Computed values

| Crystal | Space group | System | Method | Remark | Energy relative to the Pmn21 structure [meV/atom] |
|---|---|---|---|---|---|
| kesterite Cu<sub>2</sub>ZnSnS<sub>4</sub> | - | - | WC | doubtful: it includes the strain energy of another functional's geometry | -8.93 |
| GaAlN<sub>2</sub> | P3m1, #156 | - | PBE+D3(BJ) | doubtful: it includes the strain energy of another functional's geometry | 3.55 |
| chalcopyrite AgGaS<sub>2</sub> | I-42d, #122 | - | DFT-r2SCAN | - | -108.9 |
| HInO<sub>2</sub> | Pa-3, #205 | initialized in the P213 phase | SevenNet-l3i5 (machine-learned potential) | - | 44.20 |
| TiVO<sub>4</sub> | I-4m2, #119 | initially of Imm2 symmetry | DFT (LDA) | doubtful: it includes the strain energy of another functional's geometry | -89.91 |
| Zn<sub>2</sub>SSe | R3m, #160 | - | PBE+D3(BJ) | - | -0.98 |